First-principles data

cubic BN, Mg interstitial defect, charge +2 by DFT (PBEsol) (remark: from a small supercell, whose images affect the defect strongly) => shortest Mg–B distance around Mg (×4) 1.81 Å, force constant k of the Mg–B stretch (4 nearest B atoms) 23.0 eV/Å², shortest Mg–N distance around Mg (×6) 1.88 Å, force constant k of the Mg–N stretch (6 nearest N atoms) 12.8 eV/Å²